polar tetragonal (P4mm) BaTiO<sub>3</sub>(001) slab between the (001) faces of two short-circuited platinum electrodes, 17 cation planes thick, ending in BaO, fcc Pt strained to fit the film, abrupt single-domain model, with La in place of all the outermost cations at its top interface, polarized away from the top interface, reached by spontaneous reversal from the opposite polarity by LDA on r²SCAN+rVV10 geometries (remark: the same calculation in HSE06 missed its lab check) => Φ<sub>n</sub> (P pointing away from the interface) 0.81 eV, electron injection barrier at the electrode to which the polarization points 0.90 eV, Schottky barrier for holes Φ<sub>Bp</sub> (P away from the contact) 0.97 eV, Φ<sub>p</sub> (P pointing toward the interface) 0.88 eV
Rh(111)/Pca2_1-Hf<sub>0.5</sub>Zr<sub>0.5</sub>O<sub>2</sub>(111)/Rh(111) junction in short circuit, 6 cation planes thick, ordered alloy, fcc Rh strained to fit the film, abrupt single-domain model, polarization counted from cubic fluorite, with 1/2 O removed and 1/2 F added for each outermost cation at its top interface, polarized toward the top interface by PBEsol with a finer k-mesh on r²SCAN+rVV10 geometries (remark: the same calculation in HSE06 missed its lab check) => Φ<sub>n</sub> (P pointing away from the interface) 1.77 eV, electron injection barrier at the electrode to which the polarization points 1.73 eV, Schottky barrier for holes Φ<sub>Bp</sub> (P away from the contact) 2.23 eV, Φ<sub>p</sub> (P pointing toward the interface) 2.27 eV
NiAl/Ga<sub>0.67</sub>Sc<sub>0.33</sub>N/NiAl stack in short circuit ((0001)-oriented wurtzite film, Ni-terminated (001) electrodes), 8 cation planes thick, ordered alloy with zigzag chains of the rarer cation, CsCl-type NiAl strained to fit the film, abrupt single-domain model by LDA on r²SCAN+rVV10 geometries (remark: the same calculation in HSE06 missed its lab check) => Φ<sub>n</sub> (P pointing away from the interface) 1.77 eV, electron injection barrier at the electrode to which the polarization points 1.38 eV, Schottky barrier for holes Φ<sub>Bp</sub> (P away from the contact) 1.30 eV, Φ<sub>p</sub> (P pointing toward the interface) 1.70 eV
shorted ferroelectric capacitor of (001)-oriented HfO<sub>2</sub> (space group Pca2_1) with VO<sub>2</sub>-terminated SrVO<sub>3</sub>(001) electrodes, 8 cation planes thick, cubic perovskite SrVO3 strained to fit the film, abrupt single-domain model, polarization counted from cubic fluorite by LDA on r²SCAN+rVV10 geometries (remark: the same calculation in HSE06 missed its lab check; the electrode is strained by up to 7.2%; an electrode reconstructed; sensitive to spin) => Φ<sub>n</sub> (P pointing away from the interface) 2.04 eV, electron injection barrier at the electrode to which the polarization points 2.85 eV, Schottky barrier for holes Φ<sub>Bp</sub> (P away from the contact) 2.29 eV, Φ<sub>p</sub> (P pointing toward the interface) 1.49 eV
short-circuited TiN(111)/Pca2_1-Hf<sub>0.5</sub>Zr<sub>0.5</sub>O<sub>2</sub>(001)/TiN(111) heterostructure with each electrode terminated by its Ti plane, 8 cation planes thick, ordered alloy, rock-salt TiN strained to fit the film, abrupt single-domain model, polarization counted from cubic fluorite, with 1/2 O removed for each outermost cation at its top interface, polarized away from the top interface by spin-polarized r²SCAN+rVV10 on geometries relaxed without spin (remark: the same calculation in HSE06 missed its lab check; the film became distorted at an interface) => electron injection barrier at the electrode to which the polarization points 0.40 eV
polar tetragonal (P4mm) BaTiO<sub>3</sub>(001) slab between the (001) faces of two short-circuited chromium electrodes, 17 cation planes thick, ending in BaO, bcc Cr strained to fit the film, started as one domain, polarity named as it started by LDA on r²SCAN+rVV10 geometries (remark: the same calculation in HSE06 missed its lab check; the film split into two opposed domains, so its polarization and field are only means; carriers spilled into the film in r2SCAN+rVV10, so barriers and fields reflect a pinned band edge, not the interface; rough, as the potential in the film isn't linear) => Φ<sub>n</sub> (P pointing away from the interface) -0.49 eV, electron injection barrier at the electrode to which the polarization points -0.49 eV, Schottky barrier for holes Φ<sub>Bp</sub> (P away from the contact) 2.19 eV, Φ<sub>p</sub> (P pointing toward the interface) 2.20 eV
Pt(111)/Pca2_1-Hf<sub>0.5</sub>Zr<sub>0.5</sub>O<sub>2</sub>(111)/Pt(111) junction in short circuit, 6 cation planes thick, ordered alloy, fcc Pt strained to fit the film, abrupt single-domain model, polarization counted from cubic fluorite, with 1/2 O added for each outermost cation at its top interface, polarized away from the top interface by PBEsol on r²SCAN+rVV10 geometries (remark: the same calculation in HSE06 missed its lab check; an electrode reconstructed) => Φ<sub>n</sub> (P pointing away from the interface) 2.81 eV, electron injection barrier at the electrode to which the polarization points 2.12 eV, Schottky barrier for holes Φ<sub>Bp</sub> (P away from the contact) 1.19 eV, Φ<sub>p</sub> (P pointing toward the interface) 1.87 eV
HfN/ZnO/HfN stack in short circuit ((0001)-oriented wurtzite film, Hf-terminated (111) electrodes), 8 cation planes thick, rock-salt HfN strained to fit the film, single domain by RPBE on r²SCAN+rVV10 geometries (remark: the same calculation in HSE06 missed its lab check; an interface reacted; sensitive to the k-mesh; a band edge is near the Fermi level in r2SCAN+rVV10, so carriers may spill into the film) => Φ<sub>n</sub> (P pointing away from the interface) -0.23 eV, electron injection barrier at the electrode to which the polarization points -0.41 eV, Schottky barrier for holes Φ<sub>Bp</sub> (P away from the contact) 1.14 eV, Φ<sub>p</sub> (P pointing toward the interface) 1.32 eV
a shorted capacitor of tetragonal (P4mm) PbZr0.5Ti0.5O3 (001) between LaO-ended LaNiO3(001) electrodes, 17 cation planes thick, ending in (Zr,Ti)O2, ordered alloy, cubic perovskite LaNiO3 strained to fit the film, abrupt single-domain model by RPBE on r²SCAN+rVV10 geometries (remark: the same calculation in HSE06 missed its lab check; the electrode is strained by up to 5.1%; sensitive to spin; carriers spilled into the film in r2SCAN+rVV10, so barriers and fields reflect a pinned band edge, not the interface) => Φ<sub>n</sub> (P pointing away from the interface) 1.62 eV, electron injection barrier at the electrode to which the polarization points -0.10 eV, Schottky barrier for holes Φ<sub>Bp</sub> (P away from the contact) 0.90 eV, Φ<sub>p</sub> (P pointing toward the interface) 2.62 eV
short-circuited metal-ferroelectric-metal capacitor with (001)-oriented Pca21 Hf<sub>0.5</sub>Zr<sub>0.5</sub>O<sub>2</sub> and RuAl(110) electrodes, 8 cation planes thick, ordered alloy, CsCl-type RuAl strained to fit the film, abrupt single-domain model, polarization counted from cubic fluorite, with 1 O removed for each outermost cation at its top interface, polarized toward the top interface by r²SCAN+rVV10 (remark: the same calculation in HSE06 missed its lab check) => Φ<sub>n</sub> (P pointing away from the interface) 1.41 eV, electron injection barrier at the electrode to which the polarization points 0.34 eV, Schottky barrier for holes Φ<sub>Bp</sub> (P away from the contact) 3.15 eV, Φ<sub>p</sub> (P pointing toward the interface) 4.22 eV
VN/GaN/VN stack in short circuit ((0001)-oriented wurtzite film, V-terminated (111) electrodes), 8 cation planes thick, rock-salt VN strained to fit the film, single domain by LDA on r²SCAN+rVV10 geometries (remark: the same calculation in HSE06 missed its lab check; an interface reacted; carriers spilled into the film in r2SCAN+rVV10, so barriers and fields reflect a pinned band edge, not the interface; in GaN, electron barriers came out too high and hole barriers too low) => Φ<sub>n</sub> (P pointing away from the interface) -0.76 eV, electron injection barrier at the electrode to which the polarization points 1.25 eV, Schottky barrier for holes Φ<sub>Bp</sub> (P away from the contact) 2.68 eV, Φ<sub>p</sub> (P pointing toward the interface) 0.67 eV
tetragonal (P4mm) PbTiO<sub>3</sub>(001) sandwiched between RuO<sub>2</sub>-terminated SrRuO<sub>3</sub>(001) electrodes under short-circuit conditions, 17 cation planes thick, ending in PbO, cubic perovskite SrRuO3 strained to fit the film, abrupt single-domain model, with La in place of all the outermost cations at its top interface, polarized away from the top interface, reached by spontaneous reversal from the opposite polarity by HSE06 band edges on the r²SCAN+rVV10 line-up (remark: this method missed its lab check; sensitive to spin; carriers spilled into the film in r2SCAN+rVV10, so barriers and fields reflect a pinned band edge, not the interface) => Φ<sub>n</sub> (P pointing away from the interface) 1.26 eV, electron injection barrier at the electrode to which the polarization points 0.42 eV, Schottky barrier for holes Φ<sub>Bp</sub> (P away from the contact) 1.65 eV, Φ<sub>p</sub> (P pointing toward the interface) 2.49 eV
short-circuited RuO<sub>2</sub>(100)/Pca2_1-Hf<sub>0.5</sub>Zr<sub>0.5</sub>O<sub>2</sub>(001)/RuO<sub>2</sub>(100) heterostructure with each electrode terminated by its O plane, 10 cation planes thick, ordered alloy, rutile RuO2 strained to fit the film, abrupt single-domain model, polarization counted from cubic fluorite by PBEsol on r²SCAN+rVV10 geometries (remark: the same calculation in HSE06 missed its lab check; sensitive to spin) => Φ<sub>n</sub> (P pointing away from the interface) 3.10 eV, electron injection barrier at the electrode to which the polarization points 1.63 eV, Schottky barrier for holes Φ<sub>Bp</sub> (P away from the contact) 0.92 eV, Φ<sub>p</sub> (P pointing toward the interface) 2.39 eV
(001)-oriented tetragonal P4mm PbTiO<sub>3</sub> sandwiched between SrO-terminated SrRuO<sub>3</sub>(001) (bottom) and Pt(001) (top), with the electrodes shorted, 17 cation planes thick, ending in TiO2, cubic perovskite SrRuO3 and fcc Pt strained to fit the film, abrupt single-domain model, polarized away from the top interface by PBEsol on r²SCAN+rVV10 geometries (remark: the same calculation in HSE06 missed its lab check; carriers spilled into the film in r2SCAN+rVV10, so barriers and fields reflect a pinned band edge, not the interface) => Φ<sub>n</sub> (P pointing away from the interface) 0.53 eV, electron injection barrier at the electrode to which the polarization points -0.36 eV, Schottky barrier for holes Φ<sub>Bp</sub> (P away from the contact) 1.11 eV, Φ<sub>p</sub> (P pointing toward the interface) 2.00 eV
short-circuited TaN(111)/Pca2_1-Hf<sub>0.5</sub>Zr<sub>0.5</sub>O<sub>2</sub>(001)/TaN(111) heterostructure with each electrode terminated by its Ta plane, 8 cation planes thick, ordered alloy, rock-salt TaN strained to fit the film, abrupt single-domain model, polarization counted from cubic fluorite, with 1/2 O added for each outermost cation at its top interface, polarized away from the top interface by RPBE on r²SCAN+rVV10 geometries (remark: the same calculation in HSE06 missed its lab check; an electrode reconstructed) => Φ<sub>n</sub> (P pointing away from the interface) 0.59 eV, electron injection barrier at the electrode to which the polarization points 1.61 eV, Schottky barrier for holes Φ<sub>Bp</sub> (P away from the contact) 3.59 eV, Φ<sub>p</sub> (P pointing toward the interface) 2.56 eV
MFM capacitor at V = 0 (film: Pca21 Hf<sub>0.5</sub>Zr<sub>0.5</sub>O<sub>2</sub> (001), both electrodes: W (110)), 8 cation planes thick, ordered alloy, bcc W strained to fit the film, abrupt single-domain model, polarization counted from cubic fluorite, with Sc in place of all the outermost cations and 1/2 O removed for each outermost cation at its top interface, polarized toward the top interface by LDA on r²SCAN+rVV10 geometries (remark: the same calculation in HSE06 missed its lab check; the film became distorted at an interface) => Φ<sub>n</sub> (P pointing away from the interface) 1.11 eV, electron injection barrier at the electrode to which the polarization points 0.59 eV, Schottky barrier for holes Φ<sub>Bp</sub> (P away from the contact) 2.86 eV, Φ<sub>p</sub> (P pointing toward the interface) 3.39 eV
TiN/Al<sub>0.67</sub>Sc<sub>0.33</sub>N/TiN stack in short circuit ((0001)-oriented wurtzite film, Ti-terminated (111) electrodes), 8 cation planes thick, ordered alloy with zigzag chains of the rarer cation, rock-salt TiN strained to fit the film, abrupt single-domain model, with 1/3 H added for each outermost cation at its top interface, polarized toward the top interface by TASK on r²SCAN+rVV10 geometries (remark: the same calculation in HSE06 missed its lab check; the electrode is strained by up to 5.6%) => Φ<sub>n</sub> (P pointing away from the interface) 0.95 eV, electron injection barrier at the electrode to which the polarization points 1.77 eV, Schottky barrier for holes Φ<sub>Bp</sub> (P away from the contact) 3.06 eV, Φ<sub>p</sub> (P pointing toward the interface) 2.25 eV
a shorted capacitor of polar (Pca21) ZrO2 (001) on Ti-ended TiN(111) and under Mo(110), 8 cation planes thick, rock-salt TiN and bcc Mo strained to fit the film, abrupt single-domain model, polarization counted from cubic fluorite, polarized away from the top interface by r²SCAN+rVV10 (remark: the same calculation in HSE06 missed its lab check; a band edge is near the Fermi level in r2SCAN+rVV10, so carriers may spill into the film; electrons in the film probably pin an interface's barrier) => Φ<sub>n</sub> (P pointing away from the interface) 1.34 eV, electron injection barrier at the electrode to which the polarization points 0.23 eV, Schottky barrier for holes Φ<sub>Bp</sub> (P away from the contact) 3.09 eV, Φ<sub>p</sub> (P pointing toward the interface) 4.20 eV
MFM capacitor at V = 0 (film: Pca21 Hf<sub>0.5</sub>Zr<sub>0.5</sub>O<sub>2</sub> (001), both electrodes: Mo (110)), 8 cation planes thick, ordered alloy, bcc Mo strained to fit the film, abrupt single-domain model, polarization counted from cubic fluorite, with Nb in place of the metal of the electrode's first plane at its top interface, polarized away from the top interface by RPBE on r²SCAN+rVV10 geometries (remark: the same calculation in HSE06 missed its lab check) => Φ<sub>n</sub> (P pointing away from the interface) 0.90 eV, electron injection barrier at the electrode to which the polarization points 1.46 eV, Schottky barrier for holes Φ<sub>Bp</sub> (P away from the contact) 3.25 eV, Φ<sub>p</sub> (P pointing toward the interface) 2.70 eV